Calculated properties

At the r2SCAN level, Cr5Si in #65 shows a ΔH_f of -0.06 eV per atom.